Simulation summary

formula, symmetry, case, functional, remark, result
amorphous Al₂O₃/amorphous InGa₃Zn₂O₈ heterostructure, -, Ga atom (bonded to 4 O at 1.81 to 1.90 Å; 0.5 Å into the amorphous InGa3Zn2O8 from the interface) in a stack, PBEsol ΔSCF on HSE06 geometries, atoms' shifts narrowly missed their lab check; one small model of the interface, "Ga 2p XPS peak shift towards higher binding energy from the average position inside the amorphous InGa₃Zn₂O₈ 0.13 eV; ΔEB(Ga 2p, initial state) relative to the amorphous InGa₃Zn₂O₈ interior mean 0.08 eV; final-state (relaxation) component of the Ga 2p chemical shift referenced to the mean peak position inside the amorphous InGa₃Zn₂O₈ 0.05 eV"
polar o-HfO₂ co-doped with cation-site Al (6.25%) and anion-site F (3.12%), -, "unstressed, one Hf₃₀Al₂O₆₂F₂ SQS, +P to −P along the lowest unconstrained path located, 32 f.u. switched", HSE06 on r2SCAN+rVV10 geometries, -, calculated bandgap energy (at the transition state) 6.21 eV
the bcc W(110) / 7 F atoms per nm² / fcc Cu(111) junction, -, "listed from the bottom up, matched at 14:18 surface cells, strained by up to 1.3%, each crystal's close-packed rows turned from the last one's by 6°", PBEsol + Landauer transport, the same calculation in r2SCAN missed its lab check on sharp joins of pure metals; an idealized interface; a lower structure may exist, ASR (area-specific resistance) 2.02 fΩ m²; mean electron reflectivity seen from the lower W 62.7 %; 1 − T̄ for electrons incident from the upper Cu (T̄ = mean transmission probability) 70.5 %; area-normalized Landauer conductance 0.3296 ×10¹⁵ S/m²
AlN(0001) with three NH₂ and one NH₃ per four surface Al atoms, -, "reaction N-H* + RuO4 → N-RuO3(OH)*, surface cell area 1.00 nm², p = 10 Pa", transition-state theory on r2SCAN+rVV10, this method missed its lab check on sticking probabilities; the polar slab has an unscreened field, "Arrhenius activation energy of the reaction from the adsorbed state at 250 °C 1.99 eV; log10 of the prefactor of the reaction from the adsorbed state in s⁻¹ at 250 °C 11.8; log10 k_fwd (k_fwd in s⁻¹, adsorbed reactant) at 250 °C -7.4; log10 of the back-reaction rate constant in s⁻¹ at 250 °C 7.8; log10 of the forward turnover frequency in s⁻¹ at 250 °C, neglecting the reverse reaction -14.5"
"initially bare β-Si3N4(10-10), after adsorbing 3.0 HCl per nm²", -, 1.32 nm² cell, HSE06//r2SCAN+rVV10, "a rebuilt layer, which a real surface needn't reach", "shift of the vacuum level from the unmodified surface, relative to the potential deep in the slab -0.44 eV"
Heusler AlScPd₂, "Fm-3m, No. 225", -, LAK, not checked against measurements; the lattice has imaginary phonons at 295 K in one or more functionals, "SF, summed over both spins 31.9 Å⁻²; average carrier speed at the Fermi level 6.85 ×10⁵ m/s; DOS at EF 0.471 states/(eV atom)"
amorphous SiO₂ with 4.1×10¹⁴ OH/cm², -, "reaction [CHO2]* + MoO2Cl2 → Cl* + [CHO2]MoO2Cl at a full inhibitor layer of HCOOH (bound by HCOOH + OH* → CHO2* + H2O; 4.1 per nm²), 1.45 nm² supercell", optB88-vdW//r2SCAN+rVV10, not checked against measurements; an unconfirmed saddle; one patch of a glass that a learned potential made; the slab has a lower form, ΔE‡ relative to the separated reactants 0.81 eV; activation barrier from the adsorbed state 1.78 eV
CH₃C(O)O + O → CH₂C(O)O + OH reaction with all species adsorbed on Mo(110), -, -, r2SCAN+rVV10//rev-vdW-DF2, the same calculation in rev-vdW-DF2 missed its lab check, energy barrier measured from the isolated adsorbed reactants 1.40 eV
sublimation reaction 2 WSF₄(s) → W₂F₈S₂(g), -, "chain structure, space group Pca21, 8 formula units per primitive cell", rev-vdW-DF2, this method missed its lab check on differences between like compounds, zero-point energy change on sublimation -1.3 kJ/mol
"Al replacing In, plus added H, near the interface of an amorphous Al₂O₃ layer on amorphous In₃GaZn₂O₈", -, 0.1 Å into the a-Al₂O₃ from interface 1, TASK, one site in one model; shallow levels aren't counted; includes a wider rearrangement of the stack, most stable charge state over the full EF range of the a-In₃GaZn₂O₈ bandgap 1 e
the MnP-type PtSi(010) / 7 atomic planes of N-terminated rock-salt TiN(111) / MnP-type PtSi(010) junction, -, "listed from the bottom up, matched at 3:13:3 surface cells, strained by up to 2.8%, each crystal's close-packed rows turned from the last one's by 1° then 1°", r2SCAN, an idealized interface; a lower structure may exist, "net Bader charge on the lower PtSi per unit interface area 7.4 e/nm²; Bader charge transfer per unit area, TiN (positive when the TiN donates electrons) -15.6 e/nm²; Bader-partitioned net charge per unit area of the upper PtSi 8.1 e/nm²"
gaseous Si(allyl)Cl3, -, name: (allyl)trichlorosilane, ωB97M-V without VV10//ωB97X-D3(BJ), not checked against measurements, "α_iso (static, electronic) 15.1 Å^3"
O vacancy with added NH near the interface of amorphous Al₂O₃ on amorphous InGaZnO₄, -, 0.6 Å into the a-Al₂O₃ from interface 1, HSE06, one site in one model; the passivant doesn't stay bonded at the defect; this method missed its lab check, defect level (+2/+1) above EV of a-InGaZnO₄ 1.08 eV; defect level (+1/0) above EV of a-InGaZnO₄ 1.25 eV
"Nb at the Mo/β-Si₃N₄ coincidence phase boundary, (110) plane of Mo against (0001) plane of β-Si₃N₄", -, "Γ = 1/1.05 atoms/nm², 15:2 interface supercell, twisted by 19.5°, Si₃N₄ lattice strained 3.6% and 1.5%", r2SCAN, "not checked against measurements; an idealized interface, with no sites tried inside the Si3N4", "minimum segregation energy over all sites, relative to a substitutional site in bulk Mo (negative if bound) -0.61 eV"
Mo on Ti's site in amorphous TiB2, -, mean over sites, RPBE on r2SCAN geometries, not checked against measurements; a learned potential made the glass; sites were chosen for an easy hop of the host's atom, Em into a neighbouring V_Ti 2.36 eV
amorphous HfO₂ with 6.7×10¹⁴ OH/cm², -, "reaction [C6H5N]H* + HfCp(NMe2)3 → [C6H5N]Hf(C5H5)(NMe2)2* + HNMe2 (HfCp(NMe2)3 = (cyclopentadienyl)tris(dimethylamido)hafnium) at a full inhibitor layer of aniline (bound by aniline + OH* → C6H6N* + H2O; 4.2 per nm²), less one molecule per cell,, 1.19 nm² supercell", r2SCAN+rVV10, an unconfirmed saddle; one patch of a glass that a learned potential made, q_Bader of the reacting H atom at the transition state 0.43 e; q_Bader of the reacting Hf atom at the transition state 2.35 e